Calculated properties

rev-vdW-DF2 run on bare hexagonal La2O3(0001), ordered monolayer of the amine C10H6F17N (R-NH2 → RNH2*, R = 1H,1H,2H,2H-perfluorodecyl), 2.49 molecules per nm², 1 per cell (remark: this kind of calculation missed its lab check; such tilts were far too large) finished: tilt of the tails from the surface normal = 49 degrees
rev-vdW-DF2 run on bare Al(111) surface, ordered monolayer of the thiol C11H24OS (R-SH → RS* + ½ H2, R = 11-hydroxyundecyl), molecules packed at 4.84 per nm², 1 to a cell (remark: this kind of calculation missed its lab check; such tilts were far too large) finished: tilt of the tails from the surface normal = 35 degrees
rev-vdW-DF2 run on bare Cu(110) surface, ordered monolayer of the thiol C8H18S (R-SH → RS* + ½ H2, R = octyl), molecules packed at 3.72 per nm², 1 to a cell (remark: this kind of calculation missed its lab check; without the metal adatoms that real thiolates bind; such tilts were far too large) finished: tilt of the tails from the surface normal = 50 degrees
rev-vdW-DF2 run on bare Au(111), ordered monolayer of the carboxylic acid C7H6O2 (R-COOH → RCOO* + ½ H2, R = phenyl), 3.43 molecules per nm², 1 per cell (remark: this kind of calculation missed its lab check; such tilts were far too large; without the herringbone reconstruction) finished: tilt of the tails from the surface normal = 8 degrees
rev-vdW-DF2 run on pristine TiN(100), ordered monolayer of the carboxylic acid C19H38O2 (R-COOH → RCOO* + ½ H2, R = octadecyl), molecules packed at 3.74 per nm², 1 to a cell (remark: this kind of calculation missed its lab check; such tilts were far too large) finished: tilt of the tails from the surface normal = 48 degrees
rev-vdW-DF2 run on bare Re(0001) surface, ordered monolayer of the phosphonic acid C8H19O3P (R-PO(OH)2 → RPO3H* + ½ H2, R = octyl), molecules packed at 3.81 per nm², 1 to a cell (remark: this kind of calculation missed its lab check; such tilts were far too large) finished: tilt of the tails from the surface normal = 50 degrees
rev-vdW-DF2 run on bare Ta(110) surface, ordered monolayer of the alkyne C14H26 (R-C≡CH → RCC* + ½ H2, R = dodecyl), molecules packed at 4.35 per nm², 1 to a cell (remark: this kind of calculation missed its lab check; such tilts were far too large) finished: tilt of the tails from the surface normal = 36 degrees
rev-vdW-DF2 run on bare W(110) surface, ordered monolayer of the thiol C6HF5S (R-SH → RS* + ½ H2, R = pentafluorophenyl), molecules packed at 2.83 per nm², 1 to a cell (remark: this kind of calculation missed its lab check; such tilts were far too large; a packing with broken molecules is lower, so the layer may not last) finished: tilt of the tails from the surface normal = 42 degrees
rev-vdW-DF2 run on pristine AlN(101̄0), ordered monolayer of the carboxylic acid C12H24O2 (R-COOH → RCOO* + H*, R = undecyl, H* on a surface anion), molecules packed at 3.24 per nm², 1 to a cell (remark: this kind of calculation missed its lab check; such tilts were far too large) finished: tilt of the tails from the surface normal = 52 degrees
rev-vdW-DF2 run on clean θ-TaN(0001) (Ta-terminated), ordered monolayer of the thiol C18H38S (R-SH → RS* + ½ H2, R = octadecyl), molecules packed at 4.48 per nm², 1 to a cell (remark: this kind of calculation missed its lab check; such tilts were far too large) finished: tilt of the tails from the surface normal = 41 degrees
rev-vdW-DF2 run on bare Co(0001) surface, ordered monolayer of the thiol C18H38S (R-SH → RS* + ½ H2, R = octadecyl), molecules packed at 3.81 per nm², 1 to a cell (remark: this kind of calculation missed its lab check; such tilts were far too large) finished: tilt of the tails from the surface normal = 49 degrees
rev-vdW-DF2 run on bare Ni(111), ordered monolayer of the alcohol C4H10O (R-OH → RO* + ½ H2, R = butyl), 4.81 molecules per nm², 1 per cell (remark: this kind of calculation missed its lab check; such tilts were far too large) finished: tilt of the tails from the surface normal = 42 degrees
rev-vdW-DF2 run on clean rutile SnO₂(110) slab, ordered monolayer of the phosphonic acid C11H23O3P (R-PO(OH)2 → RPO3H* + H*, R = undec-10-enyl, H* on a surface anion), molecules packed at 2.33 per nm², 1 to a cell (remark: this kind of calculation missed its lab check; sensitive to the slab's thickness; such tilts were far too large; protons moved, so the layer isn't quite the equation's product) finished: tilt of the tails from the surface normal = 65 degrees
rev-vdW-DF2 run on pristine (101̄0) surface of wurtzite ZnO, ordered monolayer of the alcohol C18H38O (R-OH → RO* + H*, R = octadecyl, H* on a surface anion), molecules packed at 2.98 per nm², 1 to a cell (remark: this kind of calculation missed its lab check; such tilts were far too large) finished: tilt of the tails from the surface normal = 59 degrees
rev-vdW-DF2 run on hydroxylated monoclinic HfO2(-111), with 2.3 terminal OH and 2.3 bridging OH per nm², ordered monolayer of the aminosilane C10H17NSi (O-H* + R-SiMe2(NMe2) → O-SiMe2R* + HNMe2, R = phenyl), 2.29 molecules per nm², 1 per cell (remark: this kind of calculation missed its lab check; such tilts were far too large) finished: tilt of the tails from the surface normal = 52 degrees
rev-vdW-DF2 run on bare Ti(0001) surface, ordered monolayer of the phosphonic acid C18H39O3P (R-PO(OH)2 → RPO3H* + ½ H2, R = octadecyl), molecules packed at 3.37 per nm², 1 to a cell (remark: this kind of calculation missed its lab check; r2SCAN+rVV10's magnetism here may be an artefact; such tilts were far too large; a packing with broken molecules is lower, so the layer may not last; without spin, though the layer may be magnetic) finished: tilt of the tails from the surface normal = 54 degrees